Simulation summary

the interface between Sc₀.₇Hf₀.₃ON₀.₄₃ and 4H-SiC was studied in dielectric-dependent PBE0 (remark: a learned potential made the glass), where its calculated insulator band gap equals 4.225 eV.
Within dielectric-dependent PBE0, the interface between Y₀.₆Zn₀.₄O₁.₃ and InAs (remark: a learned potential made the glass; this method failed its lab check) is found to have a calculated insulator band gap of 4.768 eV.
Within dielectric-dependent PBE0, amorphous Nd0.9Sc0.1O1.5 on GaN (remark: a learned potential made the glass; 4f levels left out) is found to have a calculated insulator band gap of 5.150 eV.
Within dielectric-dependent PBE0, the interface between Dy₀.₆Al₀.₄O₁.₅ and 4H-SiC (remark: a learned potential made the glass; 4f levels left out) is found to have a calculated insulator band gap of 6.259 eV.